Computed values

HSE06 ΔSCF on r2SCAN geometries gives the nitrogen-vacancy pair (N_O–v_O) in alpha-quartz SiO₂ (P3₂21, trigonal) (charge -1, atom: N with 2 Si at 1.62 Å, part of the defect) (remark: such values missed their lab check) a N 1s binding energy minus that of nitrogen substituting for oxygen in charge state -1 of 0.02 eV.

HSE06 ΔSCF on r2SCAN geometries gives an arsenic-for-silicon substitution (As_Si) in β-Si₃N₄ (charge -3, atom: N with 2 Si at 1.70 to 1.71 Å and 1 As at 1.95 Å, 1.8 Å from the defect) (remark: such values missed their lab check) a N 1s XPS chemical shift vs. the equivalent site in the defect-free crystal of -2.25 eV and a N 1s BE shift referenced to the mean over N sites in the pristine host of -2.15 eV.

r2SCAN ΔSCF on r2SCAN+rVV10 geometries predicts that an N atom (in C2H6N; bonded to 2 C, and to Ga of the surface) of the adsorbed product of the step SiMe3(NMe2) → SiMe3* + NMe2* on clean (101̄0)-oriented GaN surface (coverage 1.01 per nm²) (remark: not checked against measurements; the product may have lower forms) has a N 1s core-electron binding energy (CEBE) relative to that of N with 2 C and one Si as bonded neighbours in the free Me3SiNMe2 molecule of -1.47 eV, a N 1s BE shift (initial-state only, vs. N bound to 2 C and Si in TMSDMA gas) of 0.18 eV and a N 1s binding energy shift due to final-state screening (reference: nitrogen attached to 2 C and one Si in an isolated SiMe3(NMe2) molecule) of -1.65 eV.